DFT results

HSE06 gives hexagonal CaAuAs in P-6m2, #187 (-2.4% uniaxial strain along [1-100]) a density of states within about 0.2 eV of the Fermi energy of 0.171 states/eV per atom and a mean Fermi velocity ⟨v<sub>F</sub>⟩ of 5.954 10⁵ m/s.

r2SCAN gives rhombohedral Co<sub>2</sub>Cu<sub>5</sub>Al in R-3m, #166 (+1.5% uniaxial strain along [0001], other dimensions held) a density of states within about 0.2 eV of the Fermi energy of 0.454 states/eV per atom, a degree of spin polarisation around E<sub>F</sub> of -36.75 % and a max. atomic spin moment m<sub>s</sub> of 1.947 μB.

r2SCAN gives trigonal RuRh<sub>4</sub>Ni<sub>5</sub> in P3m1, #156 a density of states within about 0.2 eV of the Fermi energy of 1.337 states/eV per atom, a degree of spin polarisation around E<sub>F</sub> of -37.44 % and a max. atomic spin moment m<sub>s</sub> of 0.994 μB.

LDA gives tetragonal Ta<sub>3</sub>Ni<sub>4</sub> in I4/mmm, #139 (+2% uniaxial strain along [100]) a density of states within about 0.2 eV of the Fermi energy of 0.533 states/eV per atom.

PBEsol gives cubic MgCo<sub>6</sub>GaC<sub>2</sub> in Fm-3m, #225 (spins alternating (111) planes) (remark: doubtful) a density of states within about 0.2 eV of the Fermi energy of 0.831 states/eV per atom and a degree of spin polarisation around E<sub>F</sub> of -27.38 %.

PBEsol predicts that trigonal Ta<sub>3</sub>W<sub>2</sub>Mo<sub>4</sub> in P-3m1, #164 (remark: doubtful) has a density of states within about 0.2 eV of the Fermi energy of 0.494 states/eV per atom.

rMGGAC gives tetragonal IrRhGe<sub>4</sub> in P4/mmm, #123 a density of states within about 0.2 eV of the Fermi energy of 0.359 states/eV per atom.

WC gives rhombohedral CaCu<sub>4</sub>As<sub>2</sub> in R-3m, #166 a density of states within about 0.2 eV of the Fermi energy of 0.220 states/eV per atom.

LAK predicts that AgCu3S2 in R-3m has a density of states within about 0.2 eV of the Fermi energy of 0.056 states/eV per atom.

r2SCAN predicts that monoclinic Ta<sub>5</sub>Ag in C2/m, #12 has a density of states within about 0.2 eV of the Fermi energy of 0.786 states/eV per atom.

HSE06 gives YAlC in Cmcm a density of states within about 0.2 eV of the Fermi energy of 0.097 states/eV per atom.

LDA predicts that hexagonal Mg<sub>3</sub>Ni<sub>2</sub>PdGa<sub>3</sub> in P-6, #174 has a density of states within about 0.2 eV of the Fermi energy of 0.434 states/eV per atom.

HSE06 predicts that Zr4GaCdC2 in P-6m2 has a density of states within about 0.2 eV of the Fermi energy of 0.313 states/eV per atom.

optB88-vdW gives monoclinic V<sub>7</sub>Mo<sub>2</sub> in C2/m, #12 (at 4 GPa) a density of states within about 0.2 eV of the Fermi energy of 1.364 states/eV per atom.

TM predicts that hcp Fe in P6<sub>3</sub>/mmc, #194 has a density of states within about 0.2 eV of the Fermi energy of 1.203 states/eV per atom and a mean Fermi velocity ⟨v<sub>F</sub>⟩ of 3.586 10⁵ m/s.

r2SCAN predicts that orthorhombic Cu<sub>3</sub>InO<sub>6</sub> in Cmmm, #65 has a density of states within about 0.2 eV of the Fermi energy of 0.168 states/eV per atom, a degree of spin polarisation around E<sub>F</sub> of -33.11 % and a max. atomic spin moment m<sub>s</sub> of 0.893 μB.